Task: estimate the DFT-HSE06 result for Mg_Ga–Si_Ga in beta-Ga2O3 (charge +1, spin 1/2, on the Ga site with 4 O at a mean 1.84 Å and the Ga site with 6 O at a mean 2.00 Å, about C1 symmetry, nucleus: Ga with 4 O at 1.81 to 1.92 Å, 1.92 Å from the atom with the most spin) (remark: the isotropic part lacks core polarization).
Answer: principal ⁶⁹Ga hyperfine value (smallest in size) -72.4 MHz, principal ⁶⁹Ga hyperfine value (middle in size) -76.7 MHz and principal ⁶⁹Ga hyperfine value (largest in size) -80.0 MHz

Q: What does DFT-HSE06 give for Mo_i in wurtzite GaN (space group P6_3mc) (charge +3, spin 3/2, about Cs symmetry, nucleus: Ga with 4 N at 1.91 to 2.02 Å, 2.81 Å from the atom with the most spin) (remark: the isotropic part lacks core polarization)?
A: The principal ⁶⁹Ga hyperfine value (smallest in size) is 5.82 MHz, the principal ⁶⁹Ga hyperfine value (middle in size) is 6.61 MHz and the principal ⁶⁹Ga hyperfine value (largest in size) is 7.26 MHz.

Task: estimate the DFT-HSE06 result for B_Ga–Ga_As in zincblende GaAs (charge -1, spin 1/2, about Cs symmetry, nucleus: Ga with 1 B at 2.12 Å and 3 Ga at 2.43 to 2.54 Å, part of the defect and with the most spin) (remark: the isotropic part lacks core polarization).
Answer: principal ⁶⁹Ga hyperfine value (smallest in size) -98.5 MHz, principal ⁶⁹Ga hyperfine value (middle in size) -103 MHz and principal ⁶⁹Ga hyperfine value (largest in size) 107 MHz